Calculated properties

r2SCAN+U gives Br6Hg3Te2U (#12) a band centre from the valence band top (filled shells, Te 5s) of -10.88 eV, an electrons per atom (filled shells, Te 5p) of 4.4, a band centre from the valence band top (filled shells, Te 5p) of -2.06 eV, an electrons per atom (filled shells, Br 4p) of 5.4 and a band centre from the valence band top (filled shells, Br 4p) of -1.93 eV.

DFT (r2SCAN) predicts that orthorhombic intermetallic Sr<sub>2</sub>Cu<sub>2</sub>Sn<sub>3</sub> (Cmcm) has a states at the Fermi level per eV per atom of its element (Sr 4d) of 0.40, a states at the Fermi level per eV per atom of its element (Cu 3d) of 0.13, a states at the Fermi level per eV per atom of its element (Sn 5s) of 0.021 and a states at the Fermi level per eV per atom of its element (Sn 5p) of 0.46.

DFT (r2SCAN) predicts that rhombohedral YNiSi<sub>2</sub> (yttrium nickel silicide) (R-3m) has a states at the Fermi level of 0.30 per eV per atom.

r2SCAN+rVV10 predicts that NbHSeS (R3m) has an electron density of states mass of 2.2 m_e, an effective density of conduction states at 300 K of 8.2e+19 per cm³, a distance to the next conduction band of 0.74 eV, a hole mass of 0.86 m_e, a hole density of states mass of 2.7 m_e and an effective density of valence states at 300 K of 1.1e+20 per cm³.